DFT results

According to r2SCAN+rVV10, PuIF (P4/nmm) has a plasma energy of 1.02 eV, an rms electron group velocity at EF of 1.11 ×10⁵ m/s, a bulk resistivity × electron mean free path of 102 ×10⁻¹⁶ Ω m², a smallest principal plasma frequency of 0.05 eV, a plasma frequency along the direction where it is highest of 1.24 eV and a ρ × λ (best axis) of 68.8 ×10⁻¹⁶ Ω m².
At the r2SCAN level, Ni2AuAl3 intermetallic (P4/mmm) shows a N(EF) of 0.30 per eV per atom.
At the r2SCAN+rVV10 level, cesium strontium tin chloride (Cs2SrSnCl6) (Fm-3m) shows a conduction-band density-of-states effective mass of 1.8 m₀, an effective density of states in the conduction band at 300 K of 5.9e+19 cm^-3, an energy separation to the next conduction band of 0.33 eV, an effective mass of holes of 0.97 m₀, a m*_DOS,h of 2.3 m₀ and a valence-band effective DOS at 300 K of 8.6e+19 cm^-3.
According to r2SCAN, Y3Ag2Si4 (C2/m) has a C46 of -7.9 GPa.
According to r2SCAN, La5Cu4Ag intermetallic (P4/mmm) has a N(EF) of 0.75 per eV per atom.
According to r2SCAN, TaVW6 (Cmmm) has a G of 129 GPa, a Young's modulus of 337 GPa, a Poisson's coefficient ν of 0.31, a D_calc of 17.6 g/cm^3, a bulk modulus −V(∂P/∂V) of 291 GPa and a universal anisotropy factor AU of 0.09.
According to r2SCAN, scandium platinum silicide (Sc3PtSi3) (C2/m) has an interband contribution to ε2 at 0.5 eV of 62, an interband contribution to ε2 at 0.75 eV of 48, an interband contribution to ε2 at 1 eV of 30, an interband contribution to ε2 at 1.25 eV of 15, an interband contribution to ε2 at 1.5 eV of 15 and an interband contribution to ε2 at 2 eV of 15.
According to r2SCAN shifted to the HSE06 gap, silver scandium fluoride (Ag2ScF5) (Pnma) has a RI (long-wavelength limit) of 1.68, an ε∞ of 2.84, a refractive index at a wavelength of 589 nm of 1.70, a double refraction at long wavelengths of 0.008, a birefringence at 589 nm of 0.008 and an Abbe value of 50.
At the r2SCAN level, La6N5F (C2/m) shows a nearest-neighbour bond length d(La–N) of 2.51 angstrom and a nearest-neighbour bond length d(La–F) of 2.73 angstrom.
According to r2SCAN+rVV10, Sc5ZrSb6 (C2/m) has a Sc 3d orbital occupancy per atom of 1.8, an occupied Sc 3d band centre relative to EF of -2.47 eV, a Zr 4d orbital occupancy per atom of 3.0, an occupied Zr 4d band centre relative to EF of -2.81 eV, a Sb 5s orbital occupancy per atom of 1.6 and an occupied Sb 5s band centre relative to EF of -9.72 eV.
At the r2SCAN+U level, Cd2Fe(PO4)2 (P-1) shows a magnetization M of 0.00 Bohr magnetons per atom.
At the r2SCAN+rVV10 level, GdTlPo2 (R-3m) shows a spacing between the uppermost valence band and the next one of like spin of 0.70 eV.
At the r2SCAN+rVV10 level, Gd4CoAt5 (P-1) shows an average atomic basin volume of gadolinium from Bader analysis of 21.0 Å^3, an average atomic basin volume of cobalt from Bader analysis of 29.6 Å^3 and an average atomic basin volume of astatine from Bader analysis of 48.8 Å^3.
According to r2SCAN+rVV10, La6Sn2SbSe3 (C2/m) has a C44 of 60.4 GPa, a C55 of 26.0 GPa, a C66 of 25.3 GPa, a C15 of 17.7 GPa, a C25 of -8.0 GPa and a C35 of -5.9 GPa.
At the r2SCAN level, YTeO4F (C2/m) shows a main component Vzz of the EFG tensor at Y of -5.48 ×10²¹ V/m², an asymmetry parameter of the electric field gradient at Y of 0.75, a main component Vzz of the EFG tensor at Te of 7.33 ×10²¹ V/m², an asymmetry parameter of the electric field gradient at Te of 0.95, a main component Vzz of the EFG tensor at F of 3.22 ×10²¹ V/m² and an asymmetry parameter of the electric field gradient at F of 0.26.
According to r2SCAN, barium gold germanide (BaAu5Ge2) (Immm) has a plasma energy of 4.28 eV, an rms electron group velocity at EF of 7.08 ×10⁵ m/s, a bulk resistivity × electron mean free path of 20.3 ×10⁻¹⁶ Ω m², a smallest principal plasma frequency of 3.75 eV, a plasma frequency along the direction where it is highest of 4.79 eV and a ρ × λ (best axis) of 17.1 ×10⁻¹⁶ Ω m².
At the r2SCAN+rVV10 level, cobalt hafnium telluride (CoHfTe2) (Cmce) shows a volume per atom of 24.1 Å³/atom.
At the r2SCAN shifted to the HSE06 gap level, La2AsH3 (C2/m) shows a theoretical absorption edge offset above Eg of 0.31 eV, a direct optical absorption onset E_onset at 10 μm⁻¹ of 1.98 eV, an α_dir(589 nm) of 14 per μm and an ideal solar cell efficiency for a 0.5 μm thick absorber with direct absorption only of 21.7 %.
According to r2SCAN, lanthanum rhodium indium germanide (La3Rh2In3Ge) (P-62m) has an average atomic basin volume of lanthanum from Bader analysis of 22.6 Å^3, an average atomic basin volume of rhodium from Bader analysis of 26.2 Å^3, an average atomic basin volume of indium from Bader analysis of 24.3 Å^3 and an average atomic basin volume of germanium from Bader analysis of 24.3 Å^3.
At the HSE06 level, Rb2TlAlF6 (Fm-3m) shows a theoretical E_gap of 6.49 eV.
At the r2SCAN level, calcium gold silicide (Ca2Au3Si) (Cm) shows a C46 of 6.3 GPa.
According to r2SCAN, La2SF4 (R-3m) has a C11 of 193 GPa, a C12 of 103 GPa, a C13 of 47.8 GPa, a C33 of 168 GPa, a C44 of 35.7 GPa and a C14 of 5.0 GPa.
According to r2SCAN+U, AgCoTeO6 (Cc) has a band gap pressure coefficient of -8.3 meV/GPa, a theoretical dE_g/d ln V of 0.85 eV, a theoretical slope of the minimum direct gap vs. ln(V/V0) of 0.62 eV, a volume dependence of the magnetic moment, ∂ln m/∂ln V of 0.47 and a bulk modulus −V(∂P/∂V) of 103 GPa.
According to HSE06, holmium ytterbium selenide (Ho2YbSe4) (Pnma) (remark: 4f levels left out) has a theoretical E_gap of 1.00 eV.